{"formula": "an extra W atom in organosilicate glass (SiCOH) with two methyl groups to three Si", "case": "charge +1, Fermi level at mid-gap, mean over cells' lowest sites", "xc": "DFT (r2SCAN)", "remark": "not checked against measurements; the glass is a bond-switching model", "E_sol vs. bulk W [eV]": 5.52, "solution energy referenced to the isolated W atom [eV]": -2.40}
{"formula": "an O vacancy with added H near the interface of orthorhombic Hf0.5Zr0.5O2(100) on amorphous SiO2", "case": "5.7 Å into the amorphous SiO2 from interface 1", "xc": "hybrid DFT (HSE06)", "remark": "one site in one model", "net spin magnetic moment in charge state +1 [μ_B]": 0.00, "shortest bond length of the H atom, to Si, charge state +1 [angstrom]": 1.455, "q_IAO(H), charge state +1 [e]": -0.13}
{"formula": "m-zirconium(IV) oxide", "case": "substitutional Ni impurity at the Zr site (NiZr), charge +1, spin 1/2, about C1 symmetry, nucleus: Zr with 7 O at 2.03 to 2.47 Å, 2.47 Å from the atom with the most spin", "xc": "PBEsol on HSE06 geometries", "remark": "hardly checked against measurements for such a metal; a lower, rearranged state exists; the isotropic part lacks core polarization", "axial hyperfine parameter b of ⁹¹Zr (defined by A∥ = a + 2b) [MHz]": 0.24}
{"formula": "amorphous indium gallium zinc oxide with an atomic ratio of In:Ga:Zn = 1:1:2", "case": "In atom (bonded to 6 O; 3.59 Å from the defect) at interstitial H (charge -1; as a hydroxyl; nearest metals Zn at 2.4 Å, Zn at 2.4 Å, Zn at 2.5 Å, Zn at 2.8 Å and In at 2.9 Å)", "xc": "DFT (r2SCAN)", "remark": "not checked against measurements; a learned potential made the glass; it may ionize in a larger cell; metals trap two of the electrons, and in HSE06 such forms are almost never as stable as charge +1; includes a lasting rearrangement of the glass; without the cell's charged background, about 0.2 eV higher per unit of positive charge; with the core hole its sign may differ", "In 1s BE shift (initial state only) vs. mean In BE of the defect-free film [eV]": -0.15, "initial-state In 1s core-level binding energy shift relative to the same atom in the defect-free structure [eV]": -0.02}
{"formula": "hydroxylated alpha-Al2O3 (0001) carrying 15.3 × 10¹⁴ bridging OH/cm²", "case": "band of the bend of OH bonded to two Al (the lower in wavenumber of 2 such; 2 modes per cell) at the reacting site before the step O-H* + RuCp2 → O-Ru(C5H5)* + CpH, 1.4 nm² cell", "xc": "DFT (PBEsol)", "remark": "not checked against measurements; less sure, as it couples to atoms that were held", "IR intensity per cell from the dynamic dipole normal to the surface [km/mol]": 4.8}
{"formula": "w-aluminium nitride", "case": "substitutional Co impurity at the Al site (CoAl), charge 0, spin 2, about Cs symmetry, nucleus: Co with 4 N at 1.93 to 1.96 Å, part of the defect and with the most spin", "xc": "hybrid DFT (HSE06)", "remark": "transition-metal guests' couplings missed their lab check; the orbital term is left out, and may be large", "principal component of A(⁵⁹Co) with the smallest absolute value [MHz]": -40.5, "intermediate-magnitude principal value of the ⁵⁹Co hyperfine tensor [MHz]": -173, "largest-magnitude principal value of the ⁵⁹Co hyperfine tensor [MHz]": -174, "core-polarisation part of A_iso(⁵⁹Co) [MHz]": -187}
{"formula": "Zn(OH)(H2O)2–SeH + H2O (aqueous Zn–Se cleavage, ZnSe cluster model)", "case": "3 further explicit waters, in pure water, hydrolysis", "xc": "r2SCAN-D4/SMD//B3LYP-D4", "remark": "this method missed its lab check; the metal has fewer neighbors than in many solids, so may react far more easily than its film; the metal may hold too few waters; ωB97M-V's barriers on metals are below measured ones", "ΔG‡ at 25 °C (maximum rise in G from the reactants or any prior minimum) [kJ/mol]": 51.2, "per-bond log10 TST rate (rate in s⁻¹) in water alone at T = 25 °C": 3.8}
{"formula": "pristine TiN (100) facet", "case": "surface Ti atom (bonded to 5 N, and to W of the adsorbate; level with the adsorbate-free surface's top heavy atom) beside the adsorbed product of the step W(CO)6 → W(CO)5* + CO*, coverage 0.86 per nm²", "xc": "RPBE ΔSCF on r2SCAN+rVV10 geometries", "remark": "its lab check passed, but had no case like this; the program warned about the relaxation's electronic state; the product may have lower forms", "Ti 2p3/2 binding energy shift relative to the substrate peak [eV]": 0.22}
{"formula": "WSi2 (tungsten silicide)", "sg": "I4/mmm, No. 139", "case": "P interstitial (P_i), most stable site, P next to 4 Si and 3 W, host Si displaced off the lattice sites", "xc": "DFT (r2SCAN)", "remark": "rough, from a coarse k-mesh", "relaxation volume ΔV_rel [Å^3]": 19.2}
{"formula": "monoclinic hafnium(IV) oxide", "case": "Sn–Al defect pair (SnHf–AlHf), charge 0, spin 1/2, about C1 symmetry, nucleus: Hf with 7 O at 2.03 to 2.28 Å, 2.28 Å from the atom with the most spin", "xc": "DD-PBE0 on HSE06 geometries", "remark": "a lower, rearranged state exists", "spin-up minus spin-down electron count in the atom's Voronoi cell [electrons]": -0.010}
{"formula": "polar Pca2₁ HfO2 containing Y on 6.25% of cation sites together with compensating O-site vacancies on 1.56% of O sites", "case": "clamped to the polar phase's (001) plane at +2% biaxial strain, in its own lowest orientation, one quasi-random Hf30Y2O63 cell", "xc": "DFT-LDA", "remark": "not checked against measurements", "computed bandgap (counting any defect levels) [eV]": 3.44}
{"formula": "α-cristobalite SiO2(101) with a single-silanol density of 4.9 nm⁻²", "case": "band of the rock of CH3 bonded to Si (mixed with the antisymmetric Si-C stretch of CH3 bonded to Si; the 2nd highest in wavenumber of 3 such; 2 modes per cell) at the reacting site before the step O-SiMe3* + Al2Me6 → O-Al2Me5* + SiMe4 (earlier: SiMe3(NMe2) binds at O-H and loses NMe2 as HNMe2), 1.6 nm² cell", "xc": "DFT (PBEsol)", "remark": "such values missed their lab check in r2SCAN+rVV10", "intensity-weighted mean harmonic frequency [cm⁻¹]": 741}
{"formula": "zinc-blende AlAs", "sg": "F-43m", "case": "C on As's site next to a vacancy of As, charge +2, Cs symmetry, atom: the defect's C, with 4 Al as neighbours", "xc": "DFT (r2SCAN)", "remark": "the structure may be metastable in r2SCAN", "ωE (stiffest axis, all other atoms clamped) [cm⁻¹]": 638, "middle principal Einstein frequency of the atom with the rest of the lattice held fixed [cm⁻¹]": 573, "Einstein-oscillator wavenumber ν̃_E for one atom vibrating along its axis of smallest force constant in an otherwise rigid lattice [cm⁻¹]": 526}
{"formula": "amorphous ternary oxide containing indium and gallium in a mole ratio of 1 to 5", "case": "O atom (bonded to 3 Ga; 2.02 Å from the defect) at an O vacancy (charge 0; the missing O was bonded to 3 Ga; nearest metals Ga at 1.5 Å, Ga at 1.6 Å, Ga at 2.1 Å, Ga at 3.3 Å and Ga at 3.4 Å)", "xc": "DFT (r2SCAN)", "remark": "not checked against measurements; a learned potential made the glass; with the core hole its sign may differ", "O 1s BE shift (initial state only) vs. mean O BE of the defect-free film [eV]": 0.17, "initial-state O 1s core-level binding energy shift relative to the same atom in the defect-free structure [eV]": 0.34}
{"formula": "SiC (carborundum)", "sg": "P63mc, No. 186", "case": "Si-site Mg at an a-type TED, 4H polytype, Burgers vector 1/3⟨11-20⟩, line along [0001], glide plane (1-100), lowest core structure found, one defect per 10.1 Å of line", "xc": "HSE06 on r2SCAN geometries", "remark": "not checked against measurements", "ε(-1/-2) − E_VBM in the bulk [eV]": 1.13}
{"formula": "gas-phase formation of WH2(CH3)4 and AlH2(CH3) from WH(CH3)5 and AlH3 via ligand exchange", "xc": "ωB97X-D3(BJ)", "W–C bond distance (reacting bond, first reactant) [angstrom]": 2.13, "Mayer bond index for the W-C bond that reacts in the first reactant": 1.08, "Hirshfeld partial charge on the W atom of the first reactant [e]": 0.58, "length of the reacting Al–H bond in the second reactant [angstrom]": 1.59, "Al–H Mayer bond order in the second reactant (reacting bond)": 0.95, "net atomic charge of Al in the second reactant from Hirshfeld analysis [e]": 0.49}
{"formula": "HfZrO4 (hafnium zirconate)", "sg": "Pc, No. 7", "case": "W–F defect pair (WHf–FO), polar orthorhombic phase, Hf and Zr in alternate (001) planes, charge 0, spin 3/2, on the O site with 2 Hf and 1 Zr at a mean 2.11 Å, about C1 symmetry, nucleus: O with 2 Zr at 2.01 to 2.14 Å and 1 W at 2.06 Å, 2.06 Å from the atom with the most spin", "xc": "r2SCAN on HSE06 geometries", "remark": "in a test radical the isotropic part was over 25% off the all-electron value", "a_iso(¹⁷O) [MHz]": -4.91, "A_dip(¹⁷O) (A∥ = A_iso + 2A_dip) [MHz]": 1.91}
{"formula": "Fe monomer on monolayer MoTe2", "xc": "rev-vdW-DF2", "remark": "the same calculation in r2SCAN+rVV10 missed its lab check on barriers; assumes that the spin changes freely along the path", "Ed (hopping, easiest direction) [eV]": 0.836}
{"formula": "the reaction Rh(cod)(Cp)* + O* → Rh(cyclo[CH2CH2CHCHCH2CHCHCH])(Cp)* + OH* on Rh(100)", "case": "cod: 1,5-cyclooctadiene", "xc": "r2SCAN+rVV10//rev-vdW-DF2", "remark": "this method puts whole depositions too far uphill; an adsorbate's ring lies on the surface, and has nearly left its metal", "reaction energy at infinite separation of the adsorbed species [eV]": -2.08}
{"formula": "a-InGaZnO4 obtained at a quenching rate of 270 K ps⁻¹", "case": "In atom (neighbours O at 2.09, 2.13, 2.17, 2.32 and 2.44 Å; H at 1.79 Å; nearest metal Ga at 2.98 Å; 1.79 Å from the defect) at an O vacancy holding one H (charge 0; as H on metal; the missing O was bonded to 2 In and 1 Ga; nearest metals Ga at 1.9 Å, In at 2.3 Å, Zn at 2.7 Å, In at 2.7 Å and In at 3.6 Å)", "xc": "DFT (r2SCAN)", "remark": "not checked against measurements; a learned potential made the glass; it may ionize in a larger cell; this method's Ga and In couplings were 30 to 70% too small in two measured radicals; the isotropic part lacks core polarization; this form is never the stable one in HSE06", "¹¹⁵In Fermi contact hyperfine coupling [MHz]": 62.0, "smallest-magnitude principal value of the ¹¹⁵In hyperfine tensor [MHz]": 55.1, "middle eigenvalue of the In-115 hyperfine matrix (ordered by magnitude) [MHz]": 56.6, "principal value of A(¹¹⁵In) with the largest magnitude [MHz]": 74.4}
{"formula": "TiO2-terminated tetragonal SrTiO3 (001), bare before modification, with 0.8 O/nm² substituted by 2 F each", "case": "1.21 nm² cell", "xc": "RPBE//r2SCAN+rVV10", "shift of the vacuum level from the unmodified surface, relative to the potential deep in the slab [eV]": 0.41}
{"formula": "clean CoSi2(111) surface with Si–Co–Si trilayer termination", "case": "surface Co atom (bonded to 7 Si, and to I of the adsorbate; 0.6 Å below the adsorbate-free surface's top heavy atom) beside reacted TiI4 (split into I3Ti (on Co and Si) and I (on Co and Si)), coverage 0.91 per nm²", "xc": "r2SCAN+rVV10", "remark": "other products may be lower", "shortest Co–Si bond [angstrom]": 2.19, "distance from Co to its farthest bonded Si neighbor [angstrom]": 2.36, "r(Co_surf–I_ads) [angstrom]": 2.66}
{"formula": "Si0.5Ge0.5 (100) with each dimer carrying OH on its Si atom and H on its Ge atom, alternating from one side of the row to the other", "case": "reaction O-H* + ZnEt2 → O-ZnEt* + C2H6 (first ligand exchange), 1.22 nm² cell", "xc": "ωB97M-V//r2SCAN+rVV10", "remark": "r2SCAN+rVV10 missed its lab check on barriers; one random arrangement of the alloy", "activation energy with respect to the adsorbed reactant [eV]": 1.00, "transition-state energy relative to the separated reactants [eV]": 0.17, "ΔE‡_rev (adsorbed products) [eV]": 1.84, "Ea,overall incl. desorption (largest energy increase from any state to a later one) [eV]": 1.00}
{"formula": "SiH3Cl adsorbed on Co/Si-terminated CoSi(100) precovered with 1.9 (EtCp) per nm²", "case": "1.56 nm² cell", "xc": "rev-vdW-DF2", "remark": "it may split as it lands", "minimum adsorbate–surface Si–Co distance [angstrom]": 2.22, "minimum adsorbate–surface H–Co distance [angstrom]": 1.54, "minimum adsorbate–surface Cl–Co distance [angstrom]": 2.36, "length of the longest Si-H bond within the adsorbed species [angstrom]": 1.85, "Si–Cl bond length in the adsorbate [angstrom]": 2.30}
{"formula": "gas-phase reaction MoCp2 + Si(NH2)(OSiH3)3 → MoH(NHSi(OSiH3)3)Cp2", "case": "second reactant: a molecular model of an amino group on oxide; surface modeled: silicon oxynitride", "xc": "transition-state theory with Eckart tunneling on ωB97M-V//ωB97X-D3(BJ)", "remark": "not checked against measurements; needs a change of spin, so may be far slower; another path, which needs no crossing of spins, may set the rate", "singlet-channel log₁₀[k∞(100 °C)/(cm³ molecule⁻¹ s⁻¹)]": -24.0, "singlet-channel log₁₀[k∞(200 °C)/(cm³ molecule⁻¹ s⁻¹)]": -22.8, "singlet-channel log₁₀[k∞(300 °C)/(cm³ molecule⁻¹ s⁻¹)]": -21.9, "singlet-channel log₁₀[k∞(400 °C)/(cm³ molecule⁻¹ s⁻¹)]": -21.2}
{"formula": "cleavage of the Si–Si bond in the Si cluster model Si(SiH3)F2-SiH3 by aqueous HF2⁻", "case": "6 further explicit waters, etchant at 1 mol/L, associative path", "xc": "ωB97M-V/C-PCM//B3LYP-D4", "remark": "this method missed its lab check; in ωB97M-V/SMD it lies below a neighboring minimum, so is no barrier from that side", "Gibbs free energy of the fourth transition state (2 H transfers) relative to the separated reactants at 25 °C [kJ/mol]": 26.6}
{"formula": "amorphous indium gallium zinc oxide with an atomic ratio of In:Ga:Zn = 2:1:3", "case": "Zn atom (bonded to 4 O; 3.06 Å from the defect) at an O vacancy holding one H (charge -1; as H on metal; the missing O was bonded to 2 In and 2 Zn; nearest metals In at 1.4 Å, In at 2.3 Å, Zn at 2.4 Å, Zn at 3.1 Å and Zn at 3.1 Å)", "xc": "HSE06 on r2SCAN geometries", "remark": "such values missed their lab check; a learned potential made the glass; it may ionize in a larger cell; metals trap two of the electrons, and in HSE06 such forms are almost never as stable as charge +1", "⁶⁷Zn quadrupolar coupling constant C_Q [MHz]": 13.0}
{"formula": "amorphous ternary oxide containing indium and zinc in a mole ratio of 5 to 1", "case": "H atom (neighbours In at 1.95 Å (which has 5 O), In at 1.98 Å (5 O), In at 2.18 Å (5 O); nearest O at 2.74 and 2.74 Å) at an O vacancy holding one H (charge +1; as H on metal; the missing O was bonded to 3 In; nearest metals In at 1.9 Å, In at 2.0 Å, In at 2.1 Å, In at 3.6 Å and In at 3.7 Å)", "xc": "LAK on r2SCAN geometries", "remark": "such values missed their lab check, which had only other elements; a learned potential made the glass", "²H QCC (C_Q) [MHz]": 0.042, "quadrupolar asymmetry": 0.88}
{"formula": "F/2H-WSe2 (adatom on a free-standing monolayer, εxx = εyy = +2%)", "xc": "r2SCAN+rVV10", "remark": "such values missed their lab check", "(1+/0) charge transition level above the VBM [eV]": 0.12, "(1+/0) charge transition level below the CBM [eV]": 1.33, "(+1/0) charge transition level relative to the vacuum level [eV]": -5.31, "(0/1-) charge transition level above the VBM [eV]": 0.64, "(0/1-) charge transition level below the CBM [eV]": 0.82, "(0/-1) charge transition level relative to the vacuum level [eV]": -4.80}
{"formula": "Al(N(CH3)2)3 adsorbed on Al/Ni-terminated NiAl(110) precovered with 3.0 (Cp) per nm²", "case": "1.64 nm² cell", "xc": "rev-vdW-DF2", "remark": "this method missed its lab check on clean surfaces; it binds differently on the clean surface", "E_ads − E_ads(clean surface), positive if weaker [eV]": 1.75}
{"formula": "L1₂ Al3Sc Σ3 (112)[1-10] symmetric tilt grain boundary with Co replacing Sc", "case": "1.22 solute atoms per nm²", "xc": "LDA + Landauer transport", "remark": "the same calculation in r2SCAN missed its lab check on pure metals' clean boundaries; what a magnetic solute adds depends strongly on the functional; the functionals differ on the solute's moment; may not be converged; its magnetic state is unsure", "ΔRA relative to the clean boundary [fΩ m²]": 0.22, "area-normalized resistance [fΩ m²]": 1.95, "mean electron reflectance [%]": 52.4, "specific Landauer conductance (per unit area) [×10¹⁵ S/m²]": 0.2680}
{"formula": "AsH3 adsorbed on bare GaN(10-10)", "case": "coverage 1.01 per nm², intact", "xc": "r2SCAN+rVV10", "remark": "not checked against measurements", "adsorption energy, negative when adsorption is favourable [eV]": -0.88}